DFT results

Compound & Symmetry & System & Functional & Remark & Result \\
\hline
Zr3AuC & Cmcm & neutral Au-on-Zr antisite (14-fold site), 30-atom cell & SG4 & - & DOS within ~0.4 eV of E$_F$ 0.715 states/eV per atom \\
Ti3Nb3Pt2 & R32 & - & LDA & - & DOS within ~0.4 eV of E$_F$ 0.797 states/eV per atom \\
WUB$_4$ & Cmmm, orthorhombic & hafnium substitutional on uranium (HfU), 1 out of 4 & HSE06 & - & DOS within ~0.4 eV of E$_F$ 0.264 states/eV per atom; electron spin polarization in an energy window around E$_F$ 0.18 %; maximum atom-resolved spin moment 1.543 μB \\
TaSeS & Pm & - & r2SCAN+rVV10 & doubtful: the cells may differ in a second way, such as a distortion that only some of them made, so their differences needn't come from the stated change & DOS within ~0.4 eV of E$_F$ 0.494 states/eV per atom \\